formula & symmetry & system & functional & result & expt. \\
\hline
orthorhombic silicon diarsenide & Pbam, #55 & temperature: 300, bands: hse06, carriers: holes, doping: 19 & phonons at Γ and the response to a field (r2SCAN) & relative permittivity ε_r (static, AMSET input) 9.4; effective POP energy 38 meV & - \\
TaON (tantalum oxide nitride) & Pca2₁, #29 & - & DFT-HSE06 & theoretical band-gap energy 2.92 eV & TaON (P21/c): band gap 2.5 eV \\